Simulation summary

Compound	Symmetry	System	Functional	Remark	Highest phonon wavenumber at q = 0 (without LO–TO splitting) [cm^-1]
Ti4AgAl3	No. 139	-	HSE06 hybrid DFT	without LO-TO splitting	346
In5PAs3Sb	R3m	-	DFT (PBEsol)	without LO-TO splitting	300
HfRuCuSi2	No. 119	(001) in-plane biaxial strain of +2.25%	r2SCAN meta-GGA	without LO-TO splitting	532
Nb2ZnGa5	Cmmm	on the lattice of Hf2ZnGa5	DFT (PBEsol)	without LO-TO splitting	234
Mn2CSb	No. 194	in the Nb2CSb lattice	DFT (PBEsol)	without LO-TO splitting	459
InGaAsBi	P3m1	-	AM05	without LO-TO splitting	235
KY2FeO6	No. 148	-	r2SCAN meta-GGA	without LO-TO splitting	689
GaAsO4	No. 141	-	SevenNet-0 (machine-learned potential)	without LO-TO splitting	861
Sr2HfAlO6	No. 225	-	DFT (PBEsol)	without LO-TO splitting	798
VNi5	No. 12	+1.5% uniaxial strain parallel to [001]	r2SCAN meta-GGA	without LO-TO splitting	282
NSe2	No. 204	-	rVV10	without LO-TO splitting	933
BaSrAg2P2	P-3m1	-3.6% biaxial strain in the (0001) plane, other dimensions held	PET-MAD-S 1.6 (machine-learned potential)	without LO-TO splitting	276